Q: What does r2SCAN give for Sc11Ir4 in Fm-3m, #225?
A: The shear elastic modulus is 36 GPa and the Young's modulus E is 98 GPa.

Q: What does r2SCAN give for Y3Co in Pnma, #62?
A: The atomic volume is 26.4 Å³/atom.

Task: estimate the a dielectric-dependent hybrid with spin–orbit coupling result for a Sr0.5Pb0.5Ti0.5Ge0.5O3/YGa0.5Sc0.5O3 heterostructure (substrate: SrTiO3(001)).
Answer: E_v(Sr0.5Pb0.5Ti0.5Ge0.5O3) - E_v(YGa0.5Sc0.5O3) 1.02 eV, calculated band gap E_g of Sr0.5Pb0.5Ti0.5Ge0.5O3 3.56 eV and calculated band gap E_g of YGa0.5Sc0.5O3 6.94 eV

Q: What does r2SCAN+rVV10 with HSE06 band edges give for a hexagonal magnesium(10-10)/4H silicon carbide (10-10) Schottky contact, coincidence cell 3 (remark: this method failed a lab check: a barrier's change between two metals on one substrate)?
A: The n-type barrier height is 1.43 eV and the p-type barrier height is 1.71 eV.

Task: estimate the r2SCAN+rVV10 result for Fm-3m TiN(100) on P4/nmm LaOF(001) (remark: this method failed a lab check: work of separation).
Answer: work of separation 0.997 J/m2

Task: estimate the r2SCAN+rVV10 result for P63/mmc Ta2AlC(0001) on I-4 ZnGa2Se4(100), fit 2.
Answer: minimum atom–atom distance between film and substrate 2.52 Å and interface dipole Δ -0.587 eV

Task: estimate the HSE06 with spin–orbit coupling result for an In0.125Al0.875As0.6875P0.3125/Al0.5625Ga0.4375As heterostructure (substrate: GaP0.875Sb0.125(001)).
Answer: E_c(Al0.5625Ga0.4375As) - E_c(In0.125Al0.875As0.6875P0.3125) 0.256 eV, E_v(In0.125Al0.875As0.6875P0.3125) - E_v(Al0.5625Ga0.4375As) -0.313 eV, calculated band gap E_g of In0.125Al0.875As0.6875P0.3125 1.79 eV and calculated band gap E_g of Al0.5625Ga0.4375As 1.74 eV

Q: What does r2SCAN+rVV10 give for a tetragonal molybdenum dioxide (001)/titanium disilicide (010) (Cmcm) stack?
A: The work of separation is 3.61 J/m2, the minimum atom–atom distance between film and substrate is 1.89 Å and the Φ(MoO2) − Φ(TiSi2) is 0.531 eV.